{"formula": "YAl2In3Te6", "sg": "C2/m", "xc": "optB86b-vdW", "density of states N(E) averaged over approximately E_F ± 0.4 eV [states/eV per atom]": 0.240}
{"formula": "AlB2-type ZrB2", "sg": "P6/mmm", "case": "Ir substituting for Zr, 1 in 8", "xc": "HSE06", "density of states N(E) averaged over approximately E_F ± 0.4 eV [states/eV per atom]": 0.190}
{"formula": "CoPt₄Ni₃Si₈", "sg": "Pm, monoclinic", "case": "neutral V_Pt defect (site 1 of 4), 32-site supercell", "xc": "HSE06", "density of states N(E) averaged over approximately E_F ± 0.4 eV [states/eV per atom]": 0.191}
{"formula": "LaRhAsO", "sg": "P4/nmm, tetragonal", "case": "neutral V_La defect, 32-site supercell", "xc": "HSE06", "density of states N(E) averaged over approximately E_F ± 0.4 eV [states/eV per atom]": 0.290}
{"formula": "Cu3SbSe4", "sg": "I-42m", "case": "Re substituting for Cu (site 2 of 2), 1 in 12", "xc": "HSE06", "density of states N(E) averaged over approximately E_F ± 0.4 eV [states/eV per atom]": 0.223}
{"formula": "IrCo₅Al₆", "sg": "C2/m, monoclinic", "case": "Cu_Co defect (site 1 of 3), 1 of 15 replaced", "xc": "vdW-DF2", "density of states N(E) averaged over approximately E_F ± 0.4 eV [states/eV per atom]": 0.482}
{"formula": "Nb5Al", "sg": "C2/m", "xc": "HSE06", "density of states N(E) averaged over approximately E_F ± 0.4 eV [states/eV per atom]": 0.749}
{"formula": "NiAs-type aluminum arsenide", "sg": "P6₃/mmc, hexagonal", "case": "Na_Al defect, x_Na = 2.78%", "xc": "r²SCAN", "density of states N(E) averaged over approximately E_F ± 0.4 eV [states/eV per atom]": 0.245}
{"formula": "WTiSiGe₃", "sg": "C2, monoclinic", "case": "neutral V_W defect, 36-site supercell", "xc": "rev-vdW-DF2", "density of states N(E) averaged over approximately E_F ± 0.4 eV [states/eV per atom]": 0.397}
{"formula": "Sr₃Ir₂Ga₄", "sg": "C2/m, monoclinic", "case": "Ba_Sr defect (15-fold site), 1 of 12 replaced", "xc": "GGA-PBEsol", "density of states N(E) averaged over approximately E_F ± 0.4 eV [states/eV per atom]": 0.592}
{"formula": "Hf₃ZrIn₃", "sg": "P6₃/m, hexagonal", "case": "neutral Zrᵢ defect, 28-site supercell", "xc": "GGA-PBEsol", "density of states N(E) averaged over approximately E_F ± 0.4 eV [states/eV per atom]": 0.739}
{"formula": "TiRu₂Ni", "sg": "P4/mmm, tetragonal", "xc": "LDA", "density of states N(E) averaged over approximately E_F ± 0.4 eV [states/eV per atom]": 0.990}
{"formula": "Sc₄AuSe₃", "sg": "P2/c, monoclinic", "case": "neutral V_Au defect, 32-site supercell", "xc": "HSE06", "density of states N(E) averaged over approximately E_F ± 0.4 eV [states/eV per atom]": 0.426}
{"formula": "TiRh4Al3", "sg": "P4/mmm", "xc": "r2SCAN+rVV10", "density of states N(E) averaged over approximately E_F ± 0.4 eV [states/eV per atom]": 0.508}
{"formula": "MgLa₉Sn₂", "sg": "P4/mmm, tetragonal", "case": "neutral Mg_La defect (site 2 of 4), 24-site supercell", "xc": "r²SCAN", "density of states N(E) averaged over approximately E_F ± 0.4 eV [states/eV per atom]": 1.194}
{"formula": "Hf4ZrSTe9", "sg": "Cm", "xc": "vdW-DF3-opt2", "density of states N(E) averaged over approximately E_F ± 0.4 eV [states/eV per atom]": 0.264}
{"formula": "Ni6InSb", "sg": "P4/mmm", "case": "neutral Sb-on-Ni antisite (next to 8 Ni and 4 Sb), 32-atom cell", "xc": "HISS", "remark": "doubtful: the average over energy may be far from the value at the Fermi level itself, and can even change the other way", "density of states N(E) averaged over approximately E_F ± 0.4 eV [states/eV per atom]": 0.343}
{"formula": "Sc₄Rh₂CoZn", "sg": "R-3m, rhombohedral", "case": "Ag_Rh defect, 1 of 8 replaced", "xc": "r2SCAN+rVV10", "density of states N(E) averaged over approximately E_F ± 0.4 eV [states/eV per atom]": 0.510}
{"formula": "Ti5Ge2Sb", "sg": "I4/mcm", "xc": "r2SCAN+SOC", "density of states N(E) averaged over approximately E_F ± 0.4 eV [states/eV per atom]": 0.945}
{"formula": "LaSc₅Rh₄", "sg": "P4/mmm, tetragonal", "case": "neutral Sc_Rh defect (site 2 of 2), 40-site supercell", "xc": "GGA-PBEsol", "density of states N(E) averaged over approximately E_F ± 0.4 eV [states/eV per atom]": 0.778}
{"formula": "Mg₂Nb₁₆C₉", "sg": "C2/m, monoclinic", "case": "two dopants in close proximity", "xc": "HSE06", "density of states N(E) averaged over approximately E_F ± 0.4 eV [states/eV per atom]": 0.385}
{"formula": "Ca2Pt4AgGa3", "sg": "P-4m2", "case": "neutral Ga vacancy (8-fold site), 30-atom cell", "xc": "GGA-PBEsol", "density of states N(E) averaged over approximately E_F ± 0.4 eV [states/eV per atom]": 0.333}
{"formula": "Zr₅Ni₄Al", "sg": "P4/m, tetragonal", "case": "Nb_Zr defect (4-fold site), 1 of 15 replaced", "xc": "AM05", "density of states N(E) averaged over approximately E_F ± 0.4 eV [states/eV per atom]": 0.830}
{"formula": "cubic dititanium carbide", "xc": "HSEsol", "density of states N(E) averaged over approximately E_F ± 0.4 eV [states/eV per atom]": 0.316}
{"formula": "Ag5Cu4", "sg": "R3", "case": "Au substituting for Ag (site 1 of 3), 20% Au", "xc": "GGA-PBEsol", "density of states N(E) averaged over approximately E_F ± 0.4 eV [states/eV per atom]": 0.285}
{"formula": "NbSnS2Se2", "sg": "P-3m1", "case": "neutral S-on-Se antisite, 24-atom cell", "xc": "r2SCAN+D3(BJ)+SOC", "density of states N(E) averaged over approximately E_F ± 0.4 eV [states/eV per atom]": 0.303}
{"formula": "Hf₂MoFe₃", "sg": "R-3m, rhombohedral", "case": "Re_Mo defect, 1 of 4 replaced", "xc": "r²SCAN", "remark": "not the ground state", "density of states N(E) averaged over approximately E_F ± 0.4 eV [states/eV per atom]": 0.679, "spin polarisation of the electronic states near the Fermi level [%]": 20.93, "net spin magnetic moment per cell [Bohr magnetons]": 21.97, "largest local spin magnetic moment μ_spin [Bohr magnetons]": 2.452}
{"formula": "Zr7TaC4", "sg": "P3m1", "xc": "HSE06", "density of states N(E) averaged over approximately E_F ± 0.4 eV [states/eV per atom]": 0.577, "energy relative to the composition-weighted average of Zr₂C and Ta₂C in their P-3m1 forms [meV/atom]": 27.93}
{"formula": "Hf₈C₃N₃S₂", "sg": "P-3m1, trigonal", "xc": "r2SCAN+D3(BJ)", "density of states N(E) averaged over approximately E_F ± 0.4 eV [states/eV per atom]": 0.272}
{"formula": "W₃CoB₃", "sg": "Cmcm, orthorhombic", "case": "neutral V_B defect (9-fold site), 42-site supercell", "xc": "HSE06", "density of states N(E) averaged over approximately E_F ± 0.4 eV [states/eV per atom]": 0.336}
{"formula": "W3Si5C8", "sg": "Cm", "xc": "vdW-DF2", "density of states N(E) averaged over approximately E_F ± 0.4 eV [states/eV per atom]": 0.221}
{"formula": "LaSc₂NO₂", "sg": "P-3m1, trigonal", "case": "neutral V_La defect, 54-site supercell", "xc": "HSE06", "density of states N(E) averaged over approximately E_F ± 0.4 eV [states/eV per atom]": 0.188}